Within harmonic transition-state theory on rev-vdW-DF2, the reaction N2H4* → 2 NH2* on Ru(10-15) precovered with 0.6 cymene per nm² (1.69 nm² cell, cymene: p-cymene) (remark: this method missed its lab check on clean surfaces' barriers; the search may have missed a lower arrangement of the layer; any barrier to entering the layer is left out) is found to have a decadic logarithm of the reactive sticking coefficient at 300 °C in the absence of blocking by the layer of 0.0.
Within r2SCAN on HSE06 geometries, Lu on the Hf site (Lu_Hf) in HfO₂ (space group Pca2₁, #29) (charge +1, spin 1, about C1 symmetry, nucleus: Hf with 7 O at 2.05 to 2.21 Å, 2.16 Å from the atom with the most spin) (remark: a lower, rearranged state exists; the electron may be partly the host's own; the isotropic part lacks core polarization) is found to have an A_iso(¹⁷⁷Hf) of -9.90 MHz and a dipolar ¹⁷⁷Hf hyperfine coupling constant T (A∥ = a_iso + 2T) of 0.31 MHz.
The reaction O-H* + O-Sn(iPr)(NMe2)2* → (O)2Sn(iPr)(NMe2)* + HNMe2 (later ligand exchange; following O-H* + Sn(iPr)(NMe2)3 → O-Sn(iPr)(NMe2)2* + HNMe2; the grafted Sn is bonded to one O of the surface) on a-SiO₂ at a surface coverage of 4.1 OH/nm² (1.45 nm² cell) was studied in r2SCAN+rVV10 (remark: this method missed its lab check on barriers; may be largely strain; one patch of a glass that a learned potential made), where its barrier height ΔE‡ equals 0.28 eV, its reverse activation barrier Ea,r with respect to the adsorbed products equals 0.51 eV and its overall Ea (max. rise from any state to a later state, incl. desorption) equals 0.87 eV.
Within DFT (r2SCAN), C on O's site next to Ca on Al's site in alpha-Al2O3 (space group R-3c) (charge +1, atom: C with 2 O at 1.51 to 1.56 Å, 2 Al at 1.92 to 1.93 Å and 1 Ca at 2.46 Å, part of the defect) is found to have a ground-state Bader charge of C of -0.52 e.
the aqueous conversion of [TiO(C6H5O3)(OH)3]²⁻ (distorted octahedral, singlet, ligand bound by 1 carbonyl O and 1 phenolic O) to [TiO(C6H5O3)(OH)3]²⁻ (trigonal bipyramidal, singlet, ligand bound by 1 phenolic O) (ligand, in any protonation state: maltolate) was studied in r2SCAN-D4/SMD//B3LYP-D4 with no outer waters (remark: not checked against measurements), where its standard Gibbs free energy change at 25 °C equals 13.9 kJ/mol.
The reaction PH2C(CH3)3(g) → PH2* + C(CH3)3* (dissociative adsorption) at the two atoms of one dimer (bare Si and bare Si) on 2×1-reconstructed Si(001), otherwise Cl-terminated (2.36 nm² cell) was studied in RPBE//r2SCAN+rVV10 (remark: not checked against measurements), where its pre-reaction adsorption energy, negative when bound equals -0.90 eV and its energy of the product relative to the separated reactants equals -0.63 eV.
the reaction of the HF₂⁻ anion with SiF₃–Ge(SiH₃)₃ (model compound for SiGe) that cleaves the Si–Ge linkage in water (3 further explicit waters, etchant at 1 mol/L, associative path) was studied in ωB97M-V/SMD//B3LYP-D4 (remark: this method missed its lab check), where its ΔE_elec of the first intermediate (adduct) vs. separated reactants equals -84.5 kJ/mol, its ΔE(TS2) relative to separated reactants, Si-F bond formation with H transfer equals -71.4 kJ/mol, its relative electronic energy of the second intermediate (adduct, separated reactants set to zero) equals -102.9 kJ/mol, its third-step (Si–Ge bond scission) transition-state electronic energy relative to the reactants at infinite separation equals -80.3 kJ/mol, its electronic energy of INT3 with respect to the isolated reactants, scissile bond broken and a new group attached to the central atom equals -93.6 kJ/mol and its electronic energy ΔE of transition state 4 (H transfer) with respect to the free reactants equals -83.1 kJ/mol.
Within r2SCAN on HSE06 geometries, the Mg-P pair (Mg_Si–P_C) in 4H-SiC (space group P6₃mc, #186) (4H polytype, charge +1, spin 1, on the quasi-cubic site of C and the quasi-cubic site of Si, about Cs symmetry, nucleus: Si with 4 C at 1.85 to 1.88 Å, 1.85 Å from the atom with the most spin, mean of 2 alike, the higher in isotropic coupling's size of 2 such) (remark: the isotropic part lacks core polarization) is found to have a ²⁹Si isotropic hyperfine coupling constant of 14.4 MHz and a b(²⁹Si) (A∥ = a + 2b) of -0.47 MHz.